orthorhombic BiInTe in Pnma
functional: r2SCAN+rVV10
magnetic moment per atom: 0.00 μ_B/atom

tetragonal Cu2InAlSe4 in I-4
functional: DFT-HSE06
magnetic moment per atom: 0.00 μ_B/atom

tetragonal Mn6NiPdN2 in P4/mmm
functional: DFT-r2SCAN
magnetic moment per atom: 0.03 μ_B/atom

tetragonal Ba2YTaO6
functional: r2SCANh
magnetic moment per atom: 0.00 μ_B/atom

Nowotny–Juza LiZnAs
functional: DFT-r2SCAN
magnetic moment per atom: 0.00 μ_B/atom

orthorhombic ZnMn11O16 in C222
functional: r2SCAN+U
remark: the magnetic order is undecided
magnetic moment per atom: 0.18 μ_B/atom

antiperovskite Mg3PN
functional: DFT-r2SCAN
magnetic moment per atom: 0.00 μ_B/atom

tetragonal Al2AsP in P-4m2
functional: r2SCAN+rVV10
magnetic moment per atom: 0.00 μ_B/atom